chd adsorbed on Mo(110) precovered with 8.0 Cl per nm², 1.12 nm² cell, chd: 1,3-cyclohexadiene
functional: rev-vdW-DF2
longest C-C bond length within the adsorbate: 1.53 Å

diamond cubic Si [Fd-3m], S on Si's site next to S on Si's site, in its lowest form at each charge
functional: r²SCAN
relaxation volume (charge 0): -1.8 Å³
slope of the formation energy with tensile biaxial strain in the (001) plane (charge 0): 14 meV/%
slope of the formation energy with tensile strain under uniaxial stress along [110] (charge 0, minimum over orientations): -19 meV/%
slope of the formation energy with tensile strain under uniaxial stress along [110] (charge 0, maximum over orientations): 32 meV/%

In_Ga-doped α-Ga$_2$O$_3$ (R-3c) at 3.12% Ga-site occupancy (1.3×10^21 cm^-3), periodic array of neutral dopants, at the undoped r2SCAN lattice, no spin-orbit coupling
functional: TASK on r2SCAN geometries
remark: not checked against measurements
shift on doping of the lowest level into which the valence band edge splits: -0.060 eV
spectral weight of the lowest level into which the valence band edge splits: 20 %
shift on doping of the second-lowest level into which the valence band edge splits: 0.028 eV
spectral weight of the second-lowest level into which the valence band edge splits: 72 %

gaseous MoH2(EtCp)I
functional: ωB97M-V//ωB97X-D3(BJ)
energy of the triplet relative to the singlet: 26.0 kJ/mol

N on O's site near the interface of amorphous HfO2 on amorphous In3GaZn2O8, 6.4 Å into the amorphous In3GaZn2O8 from interface 1, at a site bonded to 1 Ga + 2 In + 1 Zn
functional: HISS
remark: one site in one model; includes a wider rearrangement of the stack; the same calculation in HSE06 missed its lab check
effective correlation energy U (charge +2): 1.47 eV
effective correlation energy U (charge +1): -1.13 eV
effective correlation energy U (charge 0): 0.48 eV

gaseous SnF2(OH), name: difluoro(hydroxo)tin
functional: binary-encounter-Bethe (BEB) theory on G0W0 levels//ωB97X-D3(BJ)
remark: not checked against measurements
total electron-impact ionization cross section at 12 eV: 0.0664 Å²
total electron-impact ionization cross section at 15 eV: 0.428 Å²
total electron-impact ionization cross section at 20 eV: 1.92 Å²
total electron-impact ionization cross section at 30 eV: 4.32 Å²
total electron-impact ionization cross section at 50 eV: 6.65 Å²
total electron-impact ionization cross section at 70 eV: 7.49 Å²

β-Si3N4(0001) with 6.0 NH2 and 6.0 NH per nm², gain peak (mostly the bend of NH bonded to two Si) in the infrared difference spectrum (after less before, reacting groups only, field normal to the surface, 20 cm-1 line width) of the step N-H* + HfI4 → N-HfI3* + HI, 1.5 nm² cell
functional: r2SCAN+rVV10
remark: such values missed their lab check in r2SCAN+rVV10; the product may have lower forms
harmonic wavenumber: 1166 cm-1

a single Mn adatom on Nb(110)
functional: r2SCAN+rVV10
remark: this method missed its lab check on metal adatoms
adsorption energy from the free atom (negative if bound): -3.058 eV

adsorbate-free Rh(111), band of the Mo-Cl stretch of Cl bonded to Mo (one mode per cell) at the reacting site after the step MoO2Cl2 → MoO2Cl* + Cl*, 1.0 nm² cell
functional: rev-vdW-DF2
remark: the product may have lower forms
mean length of the stretching bonds: 2.267 Å

V_O defect in amorphous Al-Sn-Zn oxide, Al/Sn/Zn = 1/2/4
functional: r²SCAN
remark: a learned potential made the glass; not checked against measurements
standard deviation over sites of the lowest single-hop barrier (charge +2, the vacancy moves): 0.38 eV

monoclinic HfO2 [P21/c], In on Hf's site next to N on O's site, charge +1, spin 1/2, on the O site with 3 Hf at a mean 2.08 Å, about C1 symmetry, nucleus: Hf with 7 O at 2.05 to 2.27 Å, 3.08 Å from the atom with the most spin
functional: DD-PBE0 on HSE06 geometries
net spin on the atom (in its Voronoi cell): 0.005 electrons

HfO$_2$:Gd (Pca2₁, 6.25% cation-site substitution, 1.56% of O sites vacant for charge balance), (111) film at 0% biaxial strain, one quasi-random Hf30Gd2O63 cell, lowest unconstrained path found for polarization reversal in 32 formula units
functional: HSE06 on r2SCAN+rVV10 geometries
remark: 4f levels left out
calculated band gap (at the transition state): 5.91 eV

two-step Ir-on-Ir(100) thermal ALD (pulse order [CpIr(CO)2] → H$_2$), doses: 10 Pa for 2 s then 100 Pa for 10 s, with 5 s purges
functional: a mean-field microkinetic model on r2SCAN+rVV10//rev-vdW-DF2 (worse than guessing on published processes)
remark: this model missed its lab check; the precursor already loosens a ligand as it lands; the model has no sink for the precursor's carbon, so any that stays limits growth
lowest temperature of the ALD window (scanned from 50 to 400 °C): 250 °C

Ge(110), with one H on each top Ge atom, etch step (*Ge)(*GeH)2Ge• + NF3(g) → (*Ge)(*GeH)2GeF + NF2(g) (the dangling bond taking F from NF3), 1.36 nm² cell
functional: HSE06-D3(BJ)//r2SCAN+rVV10
remark: not checked against measurements
adsorption energy before reaction (negative if bound): -0.12 eV
reaction energy (from the separated reactants to the separated products): -2.30 eV
reaction energy (from the separated reactants to the adsorbed products, before desorption): -2.41 eV
desorption energy of the gaseous product: 0.11 eV

non-crystalline GeSe$_2$, one CH4 molecule, at one cell's lowest site, centred 3.45 Å from the nearest atom of the undisturbed glass, closest contact H to Se 2.98 Å, at rest
functional: r2SCAN+rVV10
remark: a learned potential made the glass
Bader charge of the molecule: -0.04 e
longest bond length in the molecule: 1.093 Å
largest displacement of an atom of the glass: 0.16 Å
strain energy of the glass: 0.01 eV

anatase TiO$_2$(001) ALD starting surface with 4.7 terminal hydroxyls (OH) per nm², reaction O-Ti(NMe2)3* + O3 → O-Ti(NMe2)2(NMeCH2-OOOH)* (oxidant's insertion; following O-H* + Ti(NMe2)4 → O-Ti(NMe2)3* + HNMe2; the grafted Ti is bonded to one O of the surface), 1.28 nm² cell
functional: HSE06-D3(BJ)//r2SCAN+rVV10
remark: not checked against measurements; the starting surface has a lower form
reaction energy (from the separated reactants to the product): -2.44 eV

VC [Fm-3m], interstitial F, most stable site, F takes a site of C and pushes that atom out, F next to 6 V and 4 C, host C displaced off the lattice sites
functional: r²SCAN
remark: run without spin, though r2SCAN would give the crystal moments
vibrational energy ħω of F in the fixed host (lowest of three modes): 32 meV
vibrational energy ħω of F in the fixed host (middle of three modes): 32 meV
vibrational energy ħω of F in the fixed host (highest of three modes): 42 meV

clean Au(111) surface after uptake of 6.9 Cl atoms/nm², removal of one surface atom as AuCl3(g), 0.87 nm² cell
functional: RPBE//r2SCAN+rVV10
remark: not checked against measurements; a rebuilt layer, which a real surface needn't reach; an upper bound
removal energy (at the easiest site found, with any ligands taken from the surface): 1.33 eV

an extra Sn atom in amorphous LaAlO3, charge 0, mean over cells' lowest sites
functional: HSE06 on r2SCAN geometries
remark: not checked against measurements; a learned potential made the glass
solution energy (against a free Sn atom): -0.39 eV

non-crystalline In–Ga–Zn oxide with [In]:[Ga]:[Zn] = 1:2:1, In atom (bonded to 6 O; 2.70 Å from the defect) at interstitial H (charge -1; as a hydroxyl; nearest metals Zn at 2.2 Å, Ga at 2.2 Å, In at 2.7 Å, Zn at 2.8 Å and Ga at 3.1 Å)
functional: HSE06 on r2SCAN geometries
remark: such values missed their lab check, which had only other elements; a learned potential made the glass; metals trap two of the electrons, and in HSE06 such forms are almost never as stable as charge +1
quadrupole coupling C_Q of ¹¹⁵In: -172 MHz

amorphous In-Ga oxide (In:Ga = 1:1), In atom (with a share of the trapped electrons; neighbours O at 2.12, 2.14, 2.20 and 2.25 Å; H at 1.80 Å; nearest metal In at 3.10 Å; 1.8 Å from the defect) at an O vacancy with one H 2.6 Å away (charge -1; as H on metal; the missing O was bonded to 2 In and 1 Ga; the metals nearest to the vacant site are Ga at 1.6 Å, In at 1.9 Å, In at 2.0 Å, Ga at 3.6 Å and In at 3.7 Å)
functional: r2SCAN ΔSCF
remark: not checked against measurements; a learned potential made the glass; metals trap two of the electrons, and in HSE06 such forms are almost never as stable as charge +1; without the cell's charged background, about 0.2 eV higher per unit of positive charge
core-level In 3d binding-energy shift (relative to its element's mean in the defect-free film): -0.54 eV

H2 adsorbed on Si-terminated PtSi(011) (axes b < a < c) precovered with 5.1 CH3 per nm², 1.58 nm² cell
functional: optB88-vdW//rev-vdW-DF2
remark: the same calculation in rev-vdW-DF2 missed its lab check on clean surfaces; an adsorbed state may be short-lived
change in adsorption energy from the clean surface (positive if weaker): 0.01 eV

zirconium mononitride (ZrN) [Fm$\bar{3}$m], free-standing (110) slab, 1.13 nm thick,, 7 atomic layers
functional: PBEsol on rescaled r2SCAN geometries
remark: not checked against measurements
excess energy over the bulk crystal (0 K): 0.384 eV/atom
excess energy per nominal surface area (0 K): 2.94 J/m²

NiSi-on-NiSi(111) thermal ALD (Ni/Si-terminated surface) with Ni(EtCp)2 and SiH$_2$I$_2$ dosed in that order, doses: 10 Pa for 2 s then 100 Pa for 10 s, with 5 s purges
functional: a mean-field microkinetic model on RPBE//rev-vdW-DF2 (worse than guessing on published processes)
remark: this model missed its lab check; growth from the precursor alone may be false; the model has no sink for the precursor's carbon, so any that stays limits growth; some by-products' volatility is assumed; no growth of NiSi; that may be false, as this functional puts deposition too far uphill
net Ni growth per cycle (200 °C): 0.00 atoms/nm²
net Si growth per cycle (200 °C): 0.00 atoms/nm²
net Ni growth per cycle (300 °C): 0.0062 atoms/nm²
net Si growth per cycle (300 °C): 0.0067 atoms/nm²
net Ni growth per cycle (400 °C): 0.00 atoms/nm²
net Si growth per cycle (400 °C): 0.043 atoms/nm²

one In atom on free-standing monolayer h-BN with a single B vacancy, at 6% biaxial tension, where it lands, in a periodic sheet of 71 atoms
functional: HSE06+rVV10 on r2SCAN+rVV10 geometries
highest filled level relative to the vacuum (on the atom's side): -6.60 eV
lowest empty level relative to the vacuum (on the atom's side): -1.72 eV

gas-phase protolysis WHCp2I + HI → WCp2I2 + H2
functional: transition-state theory with Eckart tunneling on r2SCAN-D4//ωB97X-D3(BJ)
remark: the same calculation in ωB97M-V missed its lab check on rates
log10 of the rate constant in cm³ molecule⁻¹ s⁻¹ (100 °C, high-pressure limit): -28.7
log10 of the rate constant in cm³ molecule⁻¹ s⁻¹ (200 °C, high-pressure limit): -25.3
log10 of the rate constant in cm³ molecule⁻¹ s⁻¹ (300 °C, high-pressure limit): -23.1
log10 of the rate constant in cm³ molecule⁻¹ s⁻¹ (400 °C, high-pressure limit): -21.5

reaction SiH4* + Cl* → SiH3* + HCl* on Si-terminated IrSi(011) (axes b < a < c) precovered with 8.9 Cl per nm², 1.57 nm² cell
functional: harmonic transition-state theory on rev-vdW-DF2
remark: this method missed its lab check on clean surfaces' barriers; DFT didn't follow the whole path; may be too fast, as any rise to the separated fragments isn't counted
log10 of the backward rate constant in s⁻¹ (300 °C, per site at unit coverages): -1.3

the aqueous cleavage of the Si-N bond of SiF3-N(SiH3)2 (a cluster model of silicon nitride) by HF with acetic acid, 3 further explicit waters, etchant at 1 mol/L, its parts already together, an alternative to the lowest path found, associative path
functional: r2SCAN-D4/SMD//B3LYP-D4
remark: this method missed its lab check; ωB97M-V's Si-N barriers are far below those from measured etch rates
Gibbs energy barrier at 25 °C (largest rise from the reactants or any minimum reached first): 26.4 kJ/mol

decomposition of surface-bound TaBr$_5$ to surface-bound TaBr$_4$ and Br on Si-terminated TaSi$_2$(10$\bar{1}$2) bearing an Br precoverage of 6.5 per nm², 1.53 nm² cell
functional: harmonic transition-state theory on optB88-vdW//rev-vdW-DF2
remark: the same calculation in rev-vdW-DF2 missed its lab check on clean surfaces' barriers; only an estimate, as no saddle converged; may be too fast, as any rise to the separated fragments isn't counted
log10 of the forward rate constant in s⁻¹ (200 °C): -2.7
log10 of the forward rate constant in s⁻¹ (300 °C): 0.0
log10 of the forward rate constant in s⁻¹ (400 °C): 1.9
log10 of the reaction probability per collision from the gas (300 °C, if the layer doesn't block it): -12.0

non-crystalline In–Ga–Zn oxide with [In]:[Ga]:[Zn] = 4:1:1, O atom (bonded to 3 In and 1 Ga; 2.87 Å from the defect) at an O vacancy holding one H (charge +1; as H on metal; the missing O was bonded to 2 In, 1 Ga and 1 Zn; nearest metals Ga at 1.9 Å, In at 2.3 Å, Zn at 2.5 Å, In at 2.7 Å and In at 3.9 Å)
functional: HSE06 on r2SCAN geometries
remark: such values missed their lab check; a learned potential made the glass
quadrupole coupling C_Q of ¹⁷O: -5.78 MHz

non-crystalline In–Ga–Zn oxide with [In]:[Ga]:[Zn] = 1:3:6, Zn atom (with a share of the trapped electrons; neighbours O at 1.95, 2.01 and 2.04 Å; nearest metal In at 2.60 Å; 4.8 Å from the defect) at interstitial H (charge -1; as a hydroxyl; nearest metals Ga at 2.5 Å, Zn at 2.7 Å, Ga at 2.8 Å, Zn at 2.9 Å and In at 2.9 Å)
functional: r²SCAN
remark: such values missed their lab check; a learned potential made the glass; metals trap two of the electrons, and in HSE06 such forms are almost never as stable as charge +1; includes a lasting rearrangement of the glass
quadrupole coupling C_Q of ⁶⁷Zn: 19.1 MHz
field-gradient asymmetry η: 0.44

AlI$_3$ on the Al/Sc-terminated (111) facet of Al$_3$Sc after preadsorption of 3.0 Cp rings per nm², 2.03 nm² cell
functional: rev-vdW-DF2
remark: an adsorbed state may be short-lived; may include a further rebuilding of the surface
shortest bond from adsorbate I to surface Sc: 3.11 Å
longest Al-I bond length within the adsorbate: 2.71 Å